First-principles data

formula  symmetry  theory  elastic stiffness constant C<sub>13</sub> [GPa]  elastic stiffness constant C<sub>33</sub> [GPa]  elastic stiffness constant C<sub>44</sub> [GPa]  maximum atom-resolved spin moment [μB]  Poisson's ratio (Voigt–Reuss–Hill average)  polycrystalline longitudinal elastic wave velocity v<sub>l</sub> [km s⁻¹]
Co<sub>7</sub>Hf  P-6m2, No. 187  DFT-PBEsol  138.8  381.4  82.73  1.571  0.347  5.353